First-principles data

Crystal & Case & Theory & Mean length of the O-Co bonds to the surface [Å] & Mean Bader charge of a molecule's largest adsorbed fragment [e] & Change in the cell's dipole moment from the uninhibited surface (positive if its positive end points outward) [e Å] \\
\hline
w-CoO(0001) with a bridging OH density of 5.7 × 10¹⁴ cm⁻² (Co native oxide model) & inhibitor layer of ethanol (bound by EtOH + OH* → C2H5O* + H2O), 1.40 nm² supercell, coverage of 0.7 molecules/nm² & r2SCAN+rVV10 & 1.98 & -0.67 & 0.09 \\